Computed values

amorphous TiSi2O6, one Kr atom, at one cell's lowest site, centred 3.24 Å from the nearest atom of the undisturbed glass, closest contact Kr to O 3.35 Å, at rest; r2SCAN+rVV10 (remark: a learned potential made the glass; bonds of the glass change); Bader charge of Kr: 0.01 e; largest displacement of an atom of the glass: 0.72 Å; strain energy of the glass: 0.02 eV
amorphous MgSiO3, one Kr atom, at one cell's bottleneck, in a ring of 3 Mg, 2 Si and 5 O atoms, centred 1.49 Å from the nearest atom of the undisturbed glass, closest contact Kr to O 2.55 Å, at the transition state; r2SCAN+rVV10 (remark: a learned potential made the glass; bonds of the glass change; one of the path's saddles is unconfirmed, so the barrier may be too low; a lower path may be missing); Bader charge of Kr: -0.04 e; largest displacement of an atom of the glass: 1.59 Å; strain energy of the glass: 1.91 eV; strain energy that stays once the gas is removed: 0.16 eV